Simulation summary

At the PBEsol ΔSCF on r2SCAN+rVV10 geometries level, a surface Ti atom (bonded to 6 O; 1.5 Å below the adsorbate-free surface's top heavy atom) beside intact adsorbed EtCOOH on hydroxylated anatase TiO2(001), with 4.7 terminal OH per nm² (coverage 0.78 per nm²) (remark: the real surface's full reconstruction is left out; less sure for a transition metal in a compound) shows a core-level Ti 2p3/2 binding-energy shift (relative to the substrate's own line) of -0.39 eV.
According to PBEsol ΔSCF on r2SCAN+rVV10 geometries, a surface Ti atom (bonded to 5 N, and to O of the adsorbate; 0.1 Å below the adsorbate-free surface's top heavy atom) beside intact adsorbed COS on bare, unpassivated (100) TiN (surface concentration Γ = 0.86 nm⁻²) (remark: its lab check passed, but had no case like this) has a core-level Ti 2p3/2 binding-energy shift (relative to the substrate's own line) of 0.17 eV.